First-principles data

Formula & Symmetry & System & Functional & Result & measured \\
\hline
Cd3ZnTe4 & I-42m & - & MACE-MPA-0 (machine-learned potential) & lowest zone-centre optic mode frequency (negative when imaginary) 36.71 cm^-1 & - \\
ZnRbCsSe & F-43m & - & PBEsol+D3(BJ) & lowest zone-centre optic mode frequency (negative when imaginary) 65.02 cm^-1; one-third of the trace of the high-frequency dielectric tensor 7.191; directionally averaged long-wavelength refractive index 2.682; linear birefringence (e-ray index minus o-ray index) 0.000 & - \\
AlIn4PSb4 & R3m & - & r2SCAN & lowest zone-centre optic mode frequency (negative when imaginary) 27.87 cm^-1 & - \\
ordered Sr0.5Ca0.5Ag & Fm-3m & - & LDA & lowest zone-centre optic mode frequency (negative when imaginary) 57.82 cm^-1 & - \\
zinc-blende AlSb & - & +1.6% (110) biaxial strain & PBEsol & lowest zone-centre optic mode frequency (negative when imaginary) 300.9 cm^-1; mean phonon thermal conductivity κph at a temperature of 300 K 40.72 W/(m·K); direction-averaged lattice contribution to the thermal conductivity at room temperature with every element isotopically pure 41.95 W/(m·K) & unstrained AlSb (zincblende, F-43m): thermal conductivity 57 W/(m K) (298 K) \\
RuMoHf2 & P4/mmm & - & PBEsol & lowest zone-centre optic mode frequency (negative when imaginary) 97.27 cm^-1; phonon contribution to the basal-plane electrical resistivity at room temperature 9.251 μΩ cm; phonon resistivity ρph parallel to c at room temperature 10.29 μΩ cm; electron-phonon coupling parameter 0.389; electron MFP at room temperature 8.685 nm & - \\
FeMn2CrTa2 & C2/m & - & PBEsol & lowest zone-centre optic mode frequency (negative when imaginary) 143.3 cm^-1 & - \\
CsKBiF6 & P3m1 & - & SevenNet-0 (machine-learned potential) & lowest zone-centre optic mode frequency (negative when imaginary) -42.49 cm^-1 & - \\